Formula & Case & Functional & Remark & Result \\
\hline
amorphous InGaZnO4 (cooled at 270 K/ps) & O atom (bonded to 2 In and 1 Ga; to 2 In, 1 Ga and 1 Zn without the defect; 3.62 Å from the defect) at interstitial H (charge -1; as a hydroxyl; nearest metals Zn at 2.5 Å, Ga at 2.8 Å, In at 2.9 Å, Zn at 3.0 Å and Ga at 3.1 Å) & r2SCAN & such values missed their lab check; a learned potential made the glass; metals trap two of the electrons, and in HSE06 such forms are almost never as stable as charge +1; includes a lasting rearrangement of the glass & ¹⁷O quadrupolar coupling constant C_Q -1.95 MHz; electric field gradient asymmetry parameter 0.82 \\
amorphous Ga-Zn oxide (Ga:Zn = 1:2) & O atom (bonded to 2 Ga and 1 Zn at 1.83 to 1.99 Å), defect-free, quenched sample 2 & LAK on r2SCAN geometries & such values missed their lab check; a learned potential made the glass & ¹⁷O quadrupolar coupling constant C_Q 4.03 MHz \\
a-In-Zn-O (cation ratio In:Zn = 1:1) & O atom (bonded to 2 In and 2 Zn; 2.65 Å from the defect) at an O vacancy holding one H (charge -1; as H on metal; the missing O was bonded to 2 In and 1 Zn; nearest metals In at 1.6 Å, In at 1.8 Å, Zn at 2.3 Å, In at 3.2 Å and In at 3.3 Å) & r2SCAN & such values missed their lab check; a learned potential made the glass; the structure isn't a minimum in HSE06; it may ionize in a larger cell; metals trap two of the electrons, and in HSE06 such forms are almost never as stable as charge +1 & ¹⁷O quadrupolar coupling constant C_Q -1.08 MHz; electric field gradient asymmetry parameter 0.54 \\
a-In-Ga-O (cation ratio In:Ga = 1:1) & O atom (bonded to 2 In and 2 Ga; 2.88 Å from the defect) at interstitial H (charge -1; as H on metal; nearest metals Ga at 1.6 Å, Ga at 2.0 Å, Ga at 2.8 Å, In at 3.2 Å and In at 3.2 Å) & r2SCAN & such values missed their lab check; a learned potential made the glass; usually not the lowest form at this charge & ¹⁷O quadrupolar coupling constant C_Q 0.57 MHz; electric field gradient asymmetry parameter 0.67 \\
non-crystalline In–Ga–Zn oxide with [In]:[Ga]:[Zn] = 3:1:2 & O atom (bonded to 1 Ga and 3 Zn; 3.61 Å from the defect) at interstitial H (charge -1; as a hydroxyl; nearest metals In at 2.4 Å, In at 2.5 Å, Ga at 2.6 Å, Zn at 2.7 Å and Zn at 2.8 Å) & r2SCAN & such values missed their lab check; a learned potential made the glass; metals trap two of the electrons, and in HSE06 such forms are almost never as stable as charge +1 & ¹⁷O quadrupolar coupling constant C_Q -3.64 MHz; electric field gradient asymmetry parameter 0.52 \\
amorphous In$_{2}$O$_{3}$ (a-In$_{2}$O$_{3}$) & O atom (bonded to 3 In; 2.87 Å from the defect) at an O vacancy (charge 0; the missing O was bonded to 3 In; nearest metals In at 1.5 Å, In at 2.0 Å, In at 2.3 Å, In at 3.4 Å and In at 3.6 Å) & LAK on r2SCAN geometries & such values missed their lab check; a learned potential made the glass; it may ionize in a larger cell & ¹⁷O quadrupolar coupling constant C_Q 4.90 MHz \\
non-crystalline In–Ga–Zn oxide with [In]:[Ga]:[Zn] = 5:1:6 & O atom (neighbours Ga at 1.85 Å (which has 4 O), Zn at 2.03 Å (4 O), In at 2.13 Å (5 O); 3.26 Å from the defect) at an O vacancy (charge +2; the missing O was bonded to 3 In; nearest metals In at 2.3 Å, In at 2.5 Å, In at 3.0 Å, In at 3.2 Å and In at 3.3 Å) & r2SCAN & such values missed their lab check; a learned potential made the glass; includes a lasting rearrangement of the glass & ¹⁷O quadrupolar coupling constant C_Q 5.40 MHz; electric field gradient asymmetry parameter 0.19 \\
amorphous In-Ga-Zn oxide (In:Ga:Zn = 10:1:1) & O atom (bonded to 3 In; 2.43 Å from the defect) at interstitial H (charge +1; as a hydroxyl; nearest metals In at 2.6 Å, In at 2.7 Å, In at 2.7 Å, Ga at 2.9 Å and In at 3.0 Å) & HSE06 on r2SCAN geometries & such values missed their lab check; a learned potential made the glass & ¹⁷O quadrupolar coupling constant C_Q 5.89 MHz \\
non-crystalline In–Ga–Zn oxide with [In]:[Ga]:[Zn] = 2:3:1 & O atom (bonded to 1 In and 2 Ga; 3.18 Å from the defect) at an O vacancy (charge +2; the missing O was bonded to 2 In, 1 Ga and 1 Zn; nearest metals Ga at 1.7 Å, Zn at 2.1 Å, In at 2.4 Å, In at 2.5 Å and In at 3.5 Å) & r2SCAN & such values missed their lab check; a learned potential made the glass; includes a lasting rearrangement of the glass & ¹⁷O quadrupolar coupling constant C_Q 4.22 MHz; electric field gradient asymmetry parameter 0.71 \\
amorphous In-Ga-Zn oxide (In:Ga:Zn = 4:1:1) & O atom (neighbours In at 2.08 Å (which has 5 O), In at 2.10 Å (5 O), In at 2.13 Å (6 O); 2.52 Å from the defect) at an O vacancy holding one H (charge +1; as H on metal; the missing O was bonded to 3 In and 1 Zn; nearest metals In at 2.0 Å, In at 2.2 Å, Zn at 2.3 Å, In at 2.4 Å and Zn at 3.2 Å) & HSE06 on r2SCAN geometries & such values missed their lab check; a learned potential made the glass & ¹⁷O quadrupolar coupling constant C_Q 2.89 MHz; electric field gradient asymmetry parameter 0.60 \\
amorphous In-Ga-Zn oxide (In:Ga:Zn = 2:1:1) & O atom (bonded to 1 In, 1 Ga and 2 Zn; 3.03 Å from the defect) at an O vacancy holding one H (charge -1; as H on metal; the missing O was bonded to 3 In and 1 Zn; nearest metals Zn at 1.8 Å, In at 2.2 Å, In at 2.7 Å, In at 2.8 Å and In at 3.4 Å) & r2SCAN & such values missed their lab check; a learned potential made the glass; it may ionize in a larger cell; metals trap two of the electrons, and in HSE06 such forms are almost never as stable as charge +1 & ¹⁷O quadrupolar coupling constant C_Q 2.53 MHz; electric field gradient asymmetry parameter 0.43 \\
a-Ga-Zn-O (cation ratio Ga:Zn = 2:1) & O atom (bonded to 1 Ga and 2 Zn; 2.65 Å from the defect) at interstitial H (charge -1; as H on metal; nearest metals Ga at 1.6 Å, Ga at 2.1 Å, Ga at 2.9 Å, Zn at 3.1 Å and Zn at 3.2 Å) & HSE06 on r2SCAN geometries & such values missed their lab check; a learned potential made the glass; usually not the lowest form at this charge; includes a lasting rearrangement of the glass; the sign means little, as η is near 1 & ¹⁷O quadrupolar coupling constant C_Q 4.63 MHz \\
amorphous In-Zn oxide (In:Zn = 1:3) & O atom (bonded to 1 In and 3 Zn; 3.31 Å from the defect) at an O vacancy (charge 0; the missing O was bonded to 4 Zn; nearest metals Zn at 1.5 Å, Zn at 1.9 Å, Zn at 2.2 Å, Zn at 2.3 Å and Zn at 3.3 Å) & LAK on r2SCAN geometries & such values missed their lab check; a learned potential made the glass; includes a lasting rearrangement of the glass & ¹⁷O quadrupolar coupling constant C_Q 2.56 MHz \\
non-crystalline In–Ga–Zn oxide with [In]:[Ga]:[Zn] = 1:3:2 & O atom (bonded to 1 In, 1 Ga and 1 Zn; 2.99 Å from the defect) at an O vacancy (charge 0; the missing O was bonded to 2 In, 1 Ga and 1 Zn; nearest metals In at 1.4 Å, Ga at 1.6 Å, In at 2.5 Å, Zn at 2.6 Å and Ga at 3.7 Å) & r2SCAN & such values missed their lab check; a learned potential made the glass & ¹⁷O quadrupolar coupling constant C_Q 5.39 MHz; electric field gradient asymmetry parameter 0.08 \\
non-crystalline In–Ga–Zn oxide with [In]:[Ga]:[Zn] = 2:1:2 & O atom (bonded to 2 In, 1 Ga and 1 Zn at 1.90 to 2.37 Å), defect-free, quenched sample 4 & HSE06 on r2SCAN geometries & such values missed their lab check; a learned potential made the glass & ¹⁷O quadrupolar coupling constant C_Q -2.83 MHz \\
non-crystalline In–Ga–Zn oxide with [In]:[Ga]:[Zn] = 4:2:3 & O atom (bonded to 3 In and 1 Zn at 2.06 to 2.20 Å), defect-free, quenched sample 1 & LAK on r2SCAN geometries & such values missed their lab check; a learned potential made the glass & ¹⁷O quadrupolar coupling constant C_Q 1.78 MHz \\